When HfSiGe2O8 in C2/m (C2/m order with 33% unlike pairs) is calculated with hybrid DFT (HSE06), the relative energy vs. the C2/m ordering with 67% heteroatomic pairs is 41.01 meV atom⁻¹.
We ran DFT (r2SCAN) on Ag2Cr2SnS6 in C2/m (C2/m order with 33% unlike pairs) (remark: doubtful: the cells may differ in a second way, such as a distortion that only some of them made, so their differences needn't come from the stated change) and found that its relative energy vs. the C2/m ordering with 67% heteroatomic pairs is 11.74 meV atom⁻¹.
When LaY2In3Se6 in C2/m (C2/m order with 56% unlike pairs) is calculated with DFT (r2SCAN), the relative energy vs. the C2/m ordering with 67% heteroatomic pairs is -1.177 meV atom⁻¹.
We ran DFT-PBEsol on Ta2TiO6 in C2/m (C2/m order with 33% unlike pairs) (remark: doubtful) and found that its relative energy vs. the C2/m ordering with 67% heteroatomic pairs is -2.671 meV atom⁻¹.
We ran r2SCAN-L on RbAg2AuS2 in C2/c (remark: doubtful: it includes the strain energy of another functional's geometry) and found that its relative energy vs. the C2/m ordering with 67% heteroatomic pairs is 0.906 meV atom⁻¹.
We ran hybrid DFT (HSE06) on Fr3CuAg2Bi2 in C2/m (C2/m order with 33% unlike pairs) (remark: doubtful: it includes the strain energy of another functional's geometry) and found that its relative energy vs. the C2/m ordering with 67% heteroatomic pairs is -1.334 meV atom⁻¹.
When FrAgCu2S2 in C2/c (C2/c order) is calculated with DFT-PBEsol, the relative energy vs. the C2/m ordering with 67% heteroatomic pairs is 1.687 meV atom⁻¹.
When HfSnPt2S8 in C2/m (C2/m order with 33% unlike pairs) is calculated with DFT-PBEsol, the relative energy vs. the C2/m ordering with 67% heteroatomic pairs is -33.42 meV atom⁻¹.